Computed values

Ge3Si2C(010) surface (Cm, monoclinic), thickness t = 5.4 Å by PBEsol → mean distance to the nearest neighbour 2.082 Å, distance between the film's outermost nuclei 4.677 Å, shortest distance between two atoms 1.808 Å
Pt2Mo-type VNi2 (Immm), (001) surface, 15.0 Å film by PW91 (remark: doubtful: it includes the strain energy of another functional's geometry) → surface energy 2.62 J/m²
WSi2 (tungsten disilicide), (001) slab, t ≈ 8 Å, outermost Si atoms replaced with As by PBE → density of states within about 0.2 eV of the Fermi level 0.659 states/eV per atom
LaCu2Si2 (I4/mmm, tetragonal), substitutional Zn on the Cu site (ZnCu), substitution level 1/10 by PBE → lattice constant a 4.164 Å, lattice constant c 10.00 Å, mean distance from the doped site to its 4 nearest neighbours 2.502 Å, change in volume per atom 0.691 %
ScInN2 (P3m1), (11-20) surface, 5.3 Å film by r2SCAN → electron affinity 3.34 eV
ScSn2SbSe5 (P3m1, trigonal) by rVV10 → computed band gap 0.37 eV
Cu2HfP2(0001) surface (P-3m1, trigonal), thickness t = 18.2 Å by r2SCAN → work function 4.44 eV
HfZrFe4 (P-6m2), neutral Zr vacancy, 36-atom cell by PBEsol → density of states within about 0.4 eV of the Fermi level 1.020 states/eV per atom, spin polarisation near the Fermi level -4.82 %, net spin moment of the cell 32.23 μB, largest spin moment on one atom 1.738 μB